* Sc3Si5 (space group Fdd2): DFT (r2SCAN) shear modulus 70.9 GPa, Young's modulus 170 GPa, Poisson ratio 0.20, density 3.36 g/cm³, hydrostatic bulk modulus 95.6 GPa, universal anisotropy index 0.15
* Fe-langasite Sr3Fe3SbSi2O14: r2SCAN+U shear modulus 34.6 GPa, Young's modulus 93.2 GPa, Poisson ratio 0.35, density 4.45 g/cm³, hydrostatic bulk modulus 101 GPa, universal anisotropy index 0.79
* hexagonal Sr2Pd6P3 (space group P-62m, no. 189): DFT (r2SCAN) shear modulus 46.4 GPa, Young's modulus 122 GPa, Poisson ratio 0.32, density 7.54 g/cm³, hydrostatic bulk modulus 111 GPa, universal anisotropy index 0.01
* hexahydroborite (Ca[B(OH)4]2·2H2O): r2SCAN+rVV10 shear modulus 19.9 GPa, Young's modulus 51.1 GPa, Poisson ratio 0.28, density 2.00 g/cm³, hydrostatic bulk modulus 38.2 GPa, universal anisotropy index 1.2; vs lab value: density = 1.88 g/cm³ (hexahydroborite)
* triclinic Cu3O3F (space group P-1, no. 2): DFT (r2SCAN) shear modulus 33.7 GPa, Young's modulus 91.4 GPa, Poisson ratio 0.36, density 5.85 g/cm³, hydrostatic bulk modulus 95.5 GPa, universal anisotropy index 5.3
* tetragonal MnPd4Au4 (space group I4/mmm, no. 139): DFT (r2SCAN) shear modulus 45.3 GPa, Young's modulus 124 GPa, Poisson ratio 0.37, density 14.6 g/cm³, hydrostatic bulk modulus 162 GPa, universal anisotropy index 0.83
* CaLa3Mg2 (space group P4/mmm): DFT (r2SCAN) shear modulus 18.3 GPa, Young's modulus 45.0 GPa, Poisson ratio 0.23, density 4.05 g/cm³, hydrostatic bulk modulus 27.6 GPa, universal anisotropy index 2.0
* Sc3NiAu2Zn3 (space group P-62m): DFT (r2SCAN) shear modulus 30.2 GPa, Young's modulus 82.9 GPa, Poisson ratio 0.37, density 8.39 g/cm³, hydrostatic bulk modulus 109 GPa, universal anisotropy index 2.1
* rhombohedral ordered PdGa0.25Al0.75 (space group R3, no. 146): DFT (r2SCAN) shear modulus 68.7 GPa, Young's modulus 181 GPa, Poisson ratio 0.32, density 8.27 g/cm³, hydrostatic bulk modulus 163 GPa, universal anisotropy index 0.03
* trigonal Bi2ZnO6 (space group P-31m, no. 162): DFT (r2SCAN) shear modulus 40.3 GPa, Young's modulus 109 GPa, Poisson ratio 0.35, density 8.36 g/cm³, hydrostatic bulk modulus 113 GPa, universal anisotropy index 1.4
* C4H10CaN2O10 (space group C2/c): r2SCAN+rVV10 shear modulus 12.2 GPa, Young's modulus 32.2 GPa, Poisson ratio 0.31, density 1.95 g/cm³, hydrostatic bulk modulus 25.8 GPa, universal anisotropy index 0.87
* rhombohedral Sc4Rh2Cu (space group R-3m, no. 166): DFT (r2SCAN) shear modulus 35.3 GPa, Young's modulus 95.4 GPa, Poisson ratio 0.35, density 5.71 g/cm³, hydrostatic bulk modulus 106 GPa, universal anisotropy index 0.83
* cubic Li2AuTl (space group F-43m, no. 216): DFT (r2SCAN) shear modulus 13.7 GPa, Young's modulus 38.0 GPa, Poisson ratio 0.38, density 9.66 g/cm³, hydrostatic bulk modulus 54.4 GPa, universal anisotropy index 10
* cubic Ti3TaC4 (space group Pm-3m, no. 221): DFT (r2SCAN) shear modulus 217 GPa, Young's modulus 520 GPa, Poisson ratio 0.20, density 7.43 g/cm³, hydrostatic bulk modulus 286 GPa, universal anisotropy index 0.01
* orthorhombic YCo5P2 (space group Immm, no. 71): DFT (r2SCAN) shear modulus 103 GPa, Young's modulus 257 GPa, Poisson ratio 0.25, density 7.40 g/cm³, hydrostatic bulk modulus 170 GPa, universal anisotropy index 0.64
* orthorhombic HfPd6In5 (space group Cmmm, no. 65): DFT (r2SCAN) shear modulus 35.2 GPa, Young's modulus 97.2 GPa, Poisson ratio 0.38, density 11 g/cm³, hydrostatic bulk modulus 134 GPa, universal anisotropy index 1.9
* trigonal Hf6CO (space group P-31c, no. 163): DFT (r2SCAN) shear modulus 84.1 GPa, Young's modulus 213 GPa, Poisson ratio 0.27, density 12.9 g/cm³, hydrostatic bulk modulus 151 GPa, universal anisotropy index 0.03
* tetragonal CoRu2Ir9 (space group P4/mmm, no. 123): DFT (r2SCAN) shear modulus 227 GPa, Young's modulus 561 GPa, Poisson ratio 0.23, density 19.9 g/cm³, hydrostatic bulk modulus 350 GPa, universal anisotropy index 0.22
* orthorhombic Rb2CuTaS4 (space group Fddd, no. 70): r2SCAN+rVV10 shear modulus 10.9 GPa, Young's modulus 28.4 GPa, Poisson ratio 0.30, density 4.11 g/cm³, hydrostatic bulk modulus 21.1 GPa, universal anisotropy index 2.7
* hexagonal Y3PdZn3Si2 (space group P-62m, no. 189): DFT (r2SCAN) shear modulus 49.2 GPa, Young's modulus 125 GPa, Poisson ratio 0.27, density 6.02 g/cm³, hydrostatic bulk modulus 88.6 GPa, universal anisotropy index 1.7
* tetragonal MnFePt6 (space group P4/mmm, no. 123): DFT (r2SCAN) shear modulus 93.4 GPa, Young's modulus 248 GPa, Poisson ratio 0.33, density 17.9 g/cm³, hydrostatic bulk modulus 237 GPa, universal anisotropy index 0.43
* PtSi64 (space group R-3m): DFT (r2SCAN) shear modulus 66.6 GPa, Young's modulus 163 GPa, Poisson ratio 0.22, density 2.54 g/cm³, hydrostatic bulk modulus 97.0 GPa, universal anisotropy index 0.21
* tetragonal Hf4VZn3 (space group P4/mmm, no. 123): DFT (r2SCAN) shear modulus 57.6 GPa, Young's modulus 150 GPa, Poisson ratio 0.30, density 11.1 g/cm³, hydrostatic bulk modulus 125 GPa, universal anisotropy index 1.5
* trigonal BaTa2Se6 (space group P-31m, no. 162): r2SCAN+rVV10 shear modulus 8.3 GPa, Young's modulus 23.4 GPa, Poisson ratio 0.40, density 6.09 g/cm³, hydrostatic bulk modulus 33.1 GPa, universal anisotropy index 22
* orthorhombic Zr3Ir2PdZnIn2 (space group Amm2, no. 38): DFT (r2SCAN) shear modulus 53.1 GPa, Young's modulus 142 GPa, Poisson ratio 0.34, density 10.6 g/cm³, hydrostatic bulk modulus 143 GPa, universal anisotropy index 1.6
* triclinic Ba4HfN4 (space group P-1, no. 2): DFT (r2SCAN) shear modulus 20.6 GPa, Young's modulus 55.3 GPa, Poisson ratio 0.34, density 6.47 g/cm³, hydrostatic bulk modulus 55.3 GPa, universal anisotropy index 1.3
* hexagonal PbTaSe2 (space group P-6m2, no. 187): DFT (r2SCAN) shear modulus 24.0 GPa, Young's modulus 64.1 GPa, Poisson ratio 0.34, density 9.25 g/cm³, hydrostatic bulk modulus 65.5 GPa, universal anisotropy index 8.1
* tetragonal Hf4CrZn3 (space group P4/mmm, no. 123): DFT (r2SCAN) shear modulus 58.2 GPa, Young's modulus 151 GPa, Poisson ratio 0.30, density 11.4 g/cm³, hydrostatic bulk modulus 125 GPa, universal anisotropy index 1.6
* tetragonal Mg2Ni5CuB2 (space group P4/mbm, no. 127): DFT (r2SCAN) shear modulus 70.7 GPa, Young's modulus 186 GPa, Poisson ratio 0.31, density 6.66 g/cm³, hydrostatic bulk modulus 166 GPa, universal anisotropy index 1.4
* triclinic YAg2CuF8 (space group P-1, no. 2): DFT (r2SCAN) shear modulus 23.3 GPa, Young's modulus 63.5 GPa, Poisson ratio 0.36, density 5.32 g/cm³, hydrostatic bulk modulus 74.9 GPa, universal anisotropy index 0.89
* tetragonal Ca2IrAuC (space group P4/mmm, no. 123): DFT (r2SCAN) shear modulus 45.0 GPa, Young's modulus 115 GPa, Poisson ratio 0.28, density 8.00 g/cm³, hydrostatic bulk modulus 74.9 GPa, universal anisotropy index 4.0
* tetragonal Cu5S4 (space group I-42m, no. 121): DFT (r2SCAN) shear modulus 29.4 GPa, Young's modulus 79.6 GPa, Poisson ratio 0.35, density 5.03 g/cm³, hydrostatic bulk modulus 90.1 GPa, universal anisotropy index 0.26